Simulation summary

Within r2SCAN meta-GGA, CoSi2 (I4/mcm) is found to have a modulus of rigidity (G) of 111 GPa and a Young's modulus of 279 GPa. In experiments on CoSi2 (Fm-3m), the Young's modulus is 160 GPa. Al₂GeN₄Zn (120) (Pmn2₁) was studied in r2SCAN meta-GGA, where its γ_surf equals 2.12 J/m^2. Within G₀W₀@r2SCAN, pyrochlore samarium zirconate (remark: 4f levels left out) is found to have a minimum direct G0W0 band gap (r2SCAN starting point) of 5.47 eV and a r2SCAN-based G0W0 direct–fundamental gap difference of 0.05 eV. Within r2SCAN meta-GGA, Ag₂S₃Si (P2₁/c) is found to have a decomposition energy for release of solid S of 0.53 eV per S atom and a weight loss as sulfur in the first decomposition step of 9.4 %. Within PBEsol+DMFT at 600 K with a fixed double counting, paramagnetic, SnTi₅ (Cmcm) (double counting: fixed, bands: pbesol, kelvin: 600) is found to have a charge gap of the paramagnetic DMFT solution of 0.0 eV, a DMFT mass enhancement 1/Z of 1.30, a γ per formula unit (DMFT) of 22.4 mJ/(mol K²), a largest screened local moment along one axis from paramagnetic DMFT of 0.33 Bohr magnetons and a largest unscreened (instantaneous) local moment along one axis within DMFT of 1.71 Bohr magnetons. AsRuTe (P2₁/c) was studied in G₀W₀@r2SCAN (with r2SCAN's spin-orbit coupling added), where its calculated lowest direct energy gap at the G0W0 level including spin–orbit interaction equals 0.96 eV and its calculated G₀W₀+SOC gap difference Eg(direct) − Eg(fundamental) equals 0.40 eV. Within HSE06 hybrid DFT, Ag₂GeO₆Te (R3) is found to have a calculated Eg of 2.00 eV. N₄TaTi₄ (I4/m) was studied in r2SCAN meta-GGA (remark: with spin-orbit coupling), where its signed distance to the hull of all other phases (positive above) equals 42 meV atom⁻¹.